[ωB97X-D3(BJ)] gaseous Si(NMe2)3⁺, singlet, cation of: tris(dimethylamido)silicon: Si-N distance (center to ligand) = 1.653 Å, N-Si-N angle = 120 degrees
[LAK on r²SCAN geometries] amorphous indium gallium zinc oxide with an atomic ratio of In:Ga:Zn = 5:1:3, O atom (bonded to 3 In at 2.10 to 2.15 Å), defect-free, melt-quenched sample 1 (remark: such values missed their lab check; a learned potential made the glass): quadrupole coupling C_Q of ¹⁷O = 3.41 MHz
[DD-PBE0 on r²SCAN geometries] K interstitial in hydrogenated amorphous silicon nitride (a-SiN:H, 20 at.% H), q = +1 e, Fermi level in mid-gap, arithmetic mean over the global-minimum sites of the cells (remark: not checked against measurements; the glass is a bond-switching model; the guest binds to a flaw of the glass in some cells): solution energy (against a free K atom) = -2.00 eV
[transition-state theory on r²SCAN+rVV10] a-SiCN:H with 39 at.% H (modeled as Si36N22C28H54), reaction Si-H + H2 → Si-H + H2 of one molecule with one Si-H bond, scission of one typical 1.5 Å bond, first shell of attacked Si: 1 H + 1 N + 2 C, of departing H: 1 Si (remark: not checked against measurements; the glass is a bond-switching model; other bonds change too; no tunnelling or back reaction): log10 of the prefactor in s⁻¹ (including the zero-point term, 900 °C) = 8.9
[DFT (r2SCAN)] SrAu2Ga2 in P4/nmm, geometry optimized at the r²SCAN level: mean Fermi velocity = 7.63 ×10⁵ m/s
[CCSD(T)//PBE0-D3(BJ)] gas-phase reaction Ti(OMe)4 + H2 → TiH(OMe)3 + MeOH (remark: not checked against measurements): activation enthalpy at 298 K (one step, from separated reactants) = 138.3 kJ/mol
[RPBE//rev-vdW-DF2] dissociation step *CH2NH → *CH2 + *NH on the Al-terminated (001) facet of theta-phase CuAl2: activation barrier from the adsorbed reactant = 1.45 eV, energy of the transition state relative to the gas-phase reactant = -0.44 eV
[RPBE] a regular In-O bond near the interface of amorphous HfO2 on amorphous In2O3, 1.1 Å into the amorphous In2O3 from interface 2, total charge 0, reaction: In-O + H2 → In-H + H-O (remark: one path at one site in one model; an end point may not be fully relaxed; not checked against measurements): energy of the initial state relative to the neutral site alone and H2 in the gas = 1.20 eV, energy of the transition state relative to the neutral site alone and H2 in the gas = 1.53 eV, energy of the final state relative to the neutral site alone and H2 in the gas = 0.97 eV
[r²SCAN + Boltzmann transport (3- and 4-phonon scattering)] monoclinic hafnium oxide in P21/c, orientationally averaged (remark: not checked against measurements; the host's anharmonic force constants fit less well than usual): lattice thermal conductivity at 300 K (isotopically pure) = 13.1 W/(m K)
[RPBE//rev-vdW-DF2] the reaction SiCl3* → SiCl2* + Cl* on Ni(111): activation barrier from the adsorbed reactant = 0.06 eV
[DFT (r2SCAN)] amorphous Ga-Zn oxide (Ga:Zn = 1:2), O atom (neighbours Ga at 1.86 Å (which has 4 O), Zn at 1.99 Å (3 O), Zn at 2.00 Å (4 O), Zn at 2.03 Å (3 O); 2.91 Å from the defect) at an O vacancy (charge +1; the missing O was bonded to 4 Zn; nearest metals Zn at 1.8 Å, Zn at 2.2 Å, Zn at 2.2 Å, Zn at 2.5 Å and Zn at 3.3 Å) (remark: a learned potential made the glass; it may ionize in a larger cell; this form is never the stable one in HSE06): net s spin on the atom (in its PAW sphere) = 0.014 electrons, net p spin on the atom (in its PAW sphere) = 0.035 electrons
[DLPNO-CCSD(T)/CBS//B3LYP-D4 plus ωB97M-V/SMD solvation with no outer waters and a literature proton hydration energy] reaction [Cu(C2H4NO2)(H2O)](aq) ⇌ [Cu(C2H4NO2)(OH)]⁻(aq) + H⁺(aq), ligand, in any protonation state: glycinate (remark: the same calculation in ωB97M-V/SMD missed its lab check; the method's mean absolute error on like measurements is 4.4 log units): pKa at 25 °C = 10.2
[r²SCAN+rVV10] a-SiO2 (4.1 F/nm²), surface O atom (bonded to Si, and to Al of the adsorbate; 2.1 Å below the adsorbate-free surface's top heavy atom) beside reacted AlMe2Cl (split into CH3AlCl (on O) and CH3 (on Si)), adsorbed at a surface density of 0.69 × 10¹⁴ per cm² (remark: one small patch, and a learned potential made the glass; the surface is metastable, as it has a lower form; other products may be lower): bond length O-Si = 1.59 Å, bond length O-Al (to the adsorbate) = 1.74 Å
[LAK on r²SCAN geometries] amorphous In-Ga-Zn oxide (In:Ga:Zn = 1:1:2), Zn atom (bonded to 4 O at 1.88 to 2.06 Å), defect-free, quenched sample 1 (remark: such values missed their lab check; a learned potential made the glass): quadrupole coupling C_Q of ⁶⁷Zn = 23.9 MHz
[r²SCAN-D4/SMD//B3LYP-D4] the aqueous cleavage of the Si-O bond of Si(OSiH3)2(OCH3)-OSiH3 (a cluster model of SiO2) by acid hydrolysis with H3O⁺, 3 further explicit waters, etchant at 1 mol/L, an alternative to the lowest path found, associative path (remark: this method missed its lab check; probably too high, as the hydronium must stay beside the bond): Gibbs energy barrier at 25 °C (largest rise from the reactants or any minimum reached first) = 92.4 kJ/mol
[DFT (LDA)] Mn substituting for Al at the Σ5 (210)[001] symmetric tilt grain boundary in L12 Al3Sc, number of solute atoms per unit GB area = 0.89 nm⁻²: magnetic moment of the Mn solute = 2.28 μB
[transition-state theory on RPBE//r²SCAN+rVV10] H-terminated Si(110) except at the reaction site, reaction CH3* + H* → CH4(g) (recombinative desorption) at two top atoms that surface each other across a trough (Si-CH3 and Si-H), surface cell area 1.25 nm² (remark: r2SCAN+rVV10 missed its lab check on barriers): log10 of the rate constant of crossing the barrier in s⁻¹ (from the start of the path, 400 °C) = -7.1, log10 of the rate constant of crossing the barrier in s⁻¹ (from the start of the path, 600 °C) = -2.4, log10 of the rate constant of crossing the barrier in s⁻¹ (from the start of the path, 800 °C) = 0.5, log10 of the rate constant of crossing the barrier in s⁻¹ (from the start of the path, 1000 °C) = 2.6
[harmonic transition-state theory on rev-vdW-DF2] reaction RuCp2* → Ru(cyclo[CCHCHCHCH])(Cp)* + H* on Ru(0001) precovered with 10.1 O per nm², 1.59 nm² surface supercell (remark: this method missed its lab check on clean surfaces' barriers; includes a transfer of charge that depends on the cell, and is probably overstated; the barrier may be too low, as DFT didn't follow the whole path; may be too fast, as any rise to the separated fragments isn't counted): log10 of the forward rate constant in s⁻¹ (200 °C) = 11.4, log10 of the forward rate constant in s⁻¹ (300 °C) = 11.4, log10 of the forward rate constant in s⁻¹ (400 °C) = 11.5
[LAK on r²SCAN geometries] amorphous In-Ga-Zn oxide (In:Ga:Zn = 4:2:3), O atom (neighbours Zn at 1.89 Å (which has 4 O), In at 2.07 Å (4 O), In at 2.15 Å (6 O); 2.56 Å from the defect) at interstitial H (charge -1; as H on metal; nearest metals In at 1.8 Å, In at 2.0 Å, Ga at 2.8 Å, Zn at 3.3 Å and Zn at 3.4 Å) (remark: such values missed their lab check; a learned potential made the glass; usually not the lowest form at this charge; includes a lasting rearrangement of the glass): quadrupole coupling C_Q of ¹⁷O = 3.99 MHz, field-gradient asymmetry η = 0.02
[rev-vdW-DF2] the reaction SiHOH* → OH* + SiH* on Si-terminated hexagonal MoSi2(10-11) (remark: not checked against measurements): reaction energy (each species adsorbed separately) = -0.22 eV
[r²SCAN-D4//ωB97X-D3(BJ)] the gas-phase reaction Hf(N(CH3)2)3Cp + HOSiH2OSiH2OH → Hf(OSiH2OSiH2OH)(N(CH3)2)2Cp + HN(CH3)2, second reactant: a molecular model of a pair of neighbouring silanols; surface modeled: silica (remark: not checked against measurements; a proton relay through the neighboring OH wasn't searched, and can be far lower): activation enthalpy at 298 K (from separated reactants, singlet path) = -57.7 kJ/mol
[rev-vdW-DF2] the reaction Mo(NH)Cl3* + H* → Mo(NH)Cl2* + HCl* on Mo/N-terminated β-Mo2N(001) (remark: the program warned about an electronic state; the saddle is mainly another motion than the bond's breaking): Mo-Cl distance in the transition state (breaking bond) = 4.95 Å, Cl-H distance in the transition state (forming bond) = 1.32 Å, magnitude of the transition state's imaginary frequency (rigid slab) = 179 cm-1, net Bader charge on the adsorbate in the transition state = -0.93 e, zero-point correction to the forward barrier = 0.01 eV
[ωB97M-V without VV10//ωB97X-D3(BJ)] gaseous VOF, name: fluorooxovanadium (remark: not checked against measurements): mean static electronic polarizability = 4.55 Å³
[rev-vdW-DF2] sublimation 1/2 Ga2(C7H10NO)2(Me)4(s) → GaC9H16NO(g) (C7H10NO has SMILES [O-]N=C1CC2CCC1C2), molecular crystal, sp. gr. C2/c, Z(primitive) = 2 (remark: this method missed its lab check on differences between like compounds; this functional's sublimation energies depend on the pseudopotentials): static sublimation energy (no vibrations) = 164.7 kJ/mol, sublimation enthalpy at 298 K (estimated as the static energy minus 2RT) = 159.7 kJ/mol